At the DFT-PBE level, LiInF2 (P4/mmm) shows an electron effective mass of 0.20 m₀.
According to DFT (r2SCAN), LiSbOS (No. 160) has an electron effective mass of 0.51 m₀.
According to DFT-PBE, La₄LuSc₃O₁₂ (No. 2) (shear strain of +4.5% between the [010] and [100] directions) has an electron effective mass of 1.40 m₀.
At the revPBE level, Ba₃SrNb₂O₉ (No. 194) (remark: doubtful) shows an electron effective mass of 2.09 m₀.
According to mBJ, Na₄HgAs₂ (No. 166) has an electron effective mass of 0.28 m₀.
According to DFT (LDA), ordered Ge₀.₂₅Si₀.₇₅O₂ (No. 12) (-1% strain applied along the [001] axis) has an electron effective mass of 0.49 m₀.
At the PBEsol+D3(BJ) level, cuprite (cuprous oxide) shows an electron effective mass of 0.91 m₀. In the lab, Cu2O (Pn-3m) shows an electron mass of 1 m_e.
According to DFT-PBE, RbMg₄ScAs₄ (No. 10) has an electron effective mass of 0.38 m₀.
At the DFT-PBE level, ordered Ge₁.₅Si₁.₅N₄ (No. 6) (-3% equibiaxial strain in (001), other strain components zero) shows an electron effective mass of 0.40 m₀.
At the DFT-PBEsol level, lutetium tantalate (No. 65) (remark: doubtful) shows an electron effective mass of 0.88 m₀.
According to DFT-PBE, ordered Ga₀.₄Al₀.₆Sb (No. 8) ((001) in-plane biaxial strain of -1.5%) has an electron effective mass of 0.05 m₀.
At the vdW-DF level, Na₂NbSbO₆ (No. 148) (100% unlike-species pairs, R3̄ ordering) shows an electron effective mass of 0.64 m₀.
At the DFT-PBEsol level, titanium oxyfluoride (No. 123) (at a pressure of 3 GPa) (remark: doubtful) shows an electron effective mass of 1.24 m₀.
According to WC, SnGe₃S₂Se₂ (No. 6) has an electron effective mass of 0.38 m₀.
According to DFT-PBE, InGaAl₈As₁₀ (No. 8) ((100) in-plane biaxial strain of -2%) has an electron effective mass of 0.34 m₀.
At the DFT (r2SCAN) level, HfTiO4 (P4/nbm) (remark: doubtful) shows an electron effective mass of 3.42 m₀.
According to DFT-PBEsol, Al₄AsSb₂P (No. 6) has an electron effective mass of 0.13 m₀.
At the rev-vdW-DF2 level, ordered W₀.₂₅Mo₀.₇₅Te₂ (No. 44) ((010) in-plane biaxial strain of +1%) (remark: doubtful) shows an electron effective mass of 0.51 m₀.
At the PBE+D3(BJ) level, SnSeS (No. 156) shows an electron effective mass of 0.29 m₀.
At the GLLB-SC level, Li₈HfO₆ (No. 148) (+3% strain applied along the [0001] axis) shows an electron effective mass of 0.68 m₀.
According to DFT-PBEsol, Sc₂InGaO₆ (No. 187) has an electron effective mass of 0.39 m₀.
According to GFN1-xTB (tight binding), ordered Ge₀.₃Si₀.₇ (No. 44) ((001) in-plane biaxial strain of +3%) (remark: doubtful: the gap is so narrow that the bands may be inverted) has an electron effective mass of 0.38 m₀.
At the optB88-vdW level, ordered Ba₀.₇₅Sr₀.₂₅O (No. 221) (+1.5% strain applied along the [001] axis) shows an electron effective mass of 0.49 m₀.
At the DFT (r2SCAN) level, MgZnHgTe₃ (No. 44) ((001) in-plane biaxial strain of +1%) shows an electron effective mass of 0.10 m₀.
According to DFT-PBE, lutetium scandate (No. 12) (remark: doubtful) has an electron effective mass of 1.87 m₀.
According to DFT-PBE, LaYSc2O6 (P-3m1) has an electron effective mass of 0.95 m₀.
According to DFT-PBE, ZnSc₂O₄ (No. 227) has an electron effective mass of 0.42 m₀.
According to GFN1-xTB (tight binding), AlB₃N₄ (No. 160) (at a pressure of 4.5 GPa) has an electron effective mass of 1.74 m₀.
At the DFT (r2SCAN) level, BaSrHfPbO₆ (No. 25) (remark: doubtful) shows an electron effective mass of 0.30 m₀.
According to DFT-PBE, Ga3AlO6 (Cm) (+3% uniaxial strain along [001], other dimensions held) has an electron effective mass of 0.26 m₀.
According to r2SCAN+D3(BJ), RbMg₂AsSe (No. 119) (same cell size and shape as RbCd₂AsSe) has an electron effective mass of 0.17 m₀.
According to SCAN, beta-sodium bisulfate (shear strain of +3.6% between the [100] and [010] directions) has an electron effective mass of 0.54 m₀.